W2Si in Fddd by r²SCAN -> absorption cross section per unit volume of a small sphere in water from 400 to 700 nm 13 μm²/μm³, absorption cross section per unit volume of a small sphere in water from 700 to 1350 nm 4.2 μm²/μm³
tetragonal BiGa4Sb2Te in I-42m by r2SCAN+rVV10 -> absorption cross section per unit volume of a small sphere in water from 400 to 700 nm 7.5 μm²/μm³, absorption cross section per unit volume of a small sphere in water from 700 to 1350 nm 10 μm²/μm³
orthorhombic AlMgB4 in Immm by r²SCAN -> absorption cross section per unit volume of a small sphere in water from 400 to 700 nm 32 μm²/μm³, absorption cross section per unit volume of a small sphere in water from 700 to 1350 nm 8.0 μm²/μm³
Nb2WZn in P4/mmm by r²SCAN -> absorption cross section per unit volume of a small sphere in water from 400 to 700 nm 10 μm²/μm³, absorption cross section per unit volume of a small sphere in water from 700 to 1350 nm 3.3 μm²/μm³
tetragonal Pt4TaMg3 in P4/mmm by r²SCAN -> absorption cross section per unit volume of a small sphere in water from 400 to 700 nm 19 μm²/μm³, absorption cross section per unit volume of a small sphere in water from 700 to 1350 nm 3.6 μm²/μm³
stannite SnHgCu2Te4 by r2SCAN+rVV10 -> absorption cross section per unit volume of a small sphere in water from 400 to 700 nm 9.9 μm²/μm³, absorption cross section per unit volume of a small sphere in water from 700 to 1350 nm 4.5 μm²/μm³
hexagonal Ni5Zr in P6/mmm by r²SCAN -> absorption cross section per unit volume of a small sphere in water from 400 to 700 nm 15 μm²/μm³, absorption cross section per unit volume of a small sphere in water from 700 to 1350 nm 3.2 μm²/μm³
cubic Zn6AgNiBa2 in Fm-3m by r²SCAN -> absorption cross section per unit volume of a small sphere in water from 400 to 700 nm 16 μm²/μm³, absorption cross section per unit volume of a small sphere in water from 700 to 1350 nm 6.3 μm²/μm³
orthorhombic InBa2Si in Amm2 by r²SCAN -> absorption cross section per unit volume of a small sphere in water from 400 to 700 nm 16 μm²/μm³, absorption cross section per unit volume of a small sphere in water from 700 to 1350 nm 6.4 μm²/μm³
tetragonal OsNpPN in P4/nmm by r²SCAN -> absorption cross section per unit volume of a small sphere in water from 400 to 700 nm 15 μm²/μm³, absorption cross section per unit volume of a small sphere in water from 700 to 1350 nm 5.6 μm²/μm³
hexagonal ZnPdCa in P-62m by r²SCAN -> absorption cross section per unit volume of a small sphere in water from 400 to 700 nm 31 μm²/μm³, absorption cross section per unit volume of a small sphere in water from 700 to 1350 nm 3.8 μm²/μm³
tetragonal Ru2USi2 in I4/mmm by r²SCAN -> absorption cross section per unit volume of a small sphere in water from 400 to 700 nm 14 μm²/μm³, absorption cross section per unit volume of a small sphere in water from 700 to 1350 nm 5.1 μm²/μm³
orthorhombic Ga2Zn9Sr3 in Immm by r²SCAN -> absorption cross section per unit volume of a small sphere in water from 400 to 700 nm 16 μm²/μm³, absorption cross section per unit volume of a small sphere in water from 700 to 1350 nm 3.8 μm²/μm³
rhombohedral Ga2InRuSc4 in R-3m by r²SCAN -> absorption cross section per unit volume of a small sphere in water from 400 to 700 nm 12 μm²/μm³, absorption cross section per unit volume of a small sphere in water from 700 to 1350 nm 5.2 μm²/μm³
tetragonal SnSr2BaN in P4/mmm by r2SCAN+rVV10 -> absorption cross section per unit volume of a small sphere in water from 400 to 700 nm 9.7 μm²/μm³, absorption cross section per unit volume of a small sphere in water from 700 to 1350 nm 15 μm²/μm³
trigonal In2Ti3ZrN2 in P3m1 by r²SCAN -> absorption cross section per unit volume of a small sphere in water from 400 to 700 nm 15 μm²/μm³, absorption cross section per unit volume of a small sphere in water from 700 to 1350 nm 4.6 μm²/μm³